Compound & System & Functional & Remark & Stable charge with the Fermi level at the VBM of amorphous HfO2 [e] & Stable charge with the Fermi level at the CBM of amorphous HfO2 [e] \\
\hline
oxygen-vacancy–fluorine complex near the interface of an amorphous HfO$_{2}$ film on amorphous SiO$_{2}$ & 0.3 Å from interface 1 on the amorphous HfO$_{2}$ side & DFT-r2SCAN & one site in one model; shallow levels aren't counted; its depth differs with its charge & 1 & -1 \\